## GaMoO4 (space group I41md)
MACE-MPA-0 (machine-learned potential) results
atomic volume: 11 Å^3/atom